First-principles data

Task: estimate the transition-state theory on r2SCAN+rVV10 result for the reaction Hf-O + H2 → Hf-H + H-O of one molecule with one Hf-O bond in HfO₂ in the amorphous state (at one 1.92 Å bond picked for a low transition state, with the attacked Hf bonded to 7 O, and the leaving O to 2 Hf at an angle of 113° to the bond) (remark: not checked against measurements; a learned potential made the glass; other bonds change too; the search is unsure in glasses with a metal; the attacked bond doesn't fully break; a higher saddle may lie on the way; no tunnelling or back reaction).
Answer: log10(k/s⁻¹) at 400 °C, with the molecule already next to the bond 7.8, log₁₀ k_eff (effective rate per bond in s⁻¹, equilibrium with 1 bar gas, 400 °C) 1.5, log10(k/s⁻¹) at 900 °C, with the molecule already next to the bond 9.7 and log₁₀ k_eff (effective rate per bond in s⁻¹, equilibrium with 1 bar gas, 900 °C) 3.6

Task: estimate the transition-state theory on CCSD(T)//PBE0-D3(BJ) with Lindemann falloff result for the gas-phase reaction cyclo[C(CH2CH3)CH2CH2CH2CH] → cyclo[C(CH2CH3)CHCH2CHCH] + H2 (remark: the same calculation in ωB97M-V missed its lab check on main-group rates).
Answer: common logarithm of the gas-phase rate coefficient in s⁻¹ at 300 °C, N₂ pressure 100 Pa -9.9

Task: estimate the BEEF-vdW + harmonic transition-state theory on rescaled rev-vdW-DF2 geometries and vibrations result for inward hopping of O at the Si termination of C54-TiSi₂(111) (axes a < b < c, 1.5 O atoms/nm², from its most stable site on the surface to that up to 2.15 Å deep) (remark: not checked against measurements; the clean surface is partly reconstructed).
Answer: log10 of the rate coefficient in 1/s at 200 °C -9.1, log10 of the rate coefficient in 1/s at 300 °C -5.3 and log10 of the rate coefficient in 1/s at 400 °C -2.6

Q: What does r2SCAN+rVV10 + harmonic transition-state theory on rescaled rev-vdW-DF2 geometries and vibrations give for inward transport of atomic oxygen at the IrSi (011) facet terminated by silicon (axes b < a < c, 1.3 O atoms/nm², from its most stable site up to 2.15 Å deep to that 2.15 to 4.3 Å deep) (remark: not checked against measurements)?
A: The log10 of the rate coefficient in 1/s at 200 °C is 3.5, the log10 of the rate coefficient in 1/s at 300 °C is 5.2 and the log10 of the rate coefficient in 1/s at 400 °C is 6.3.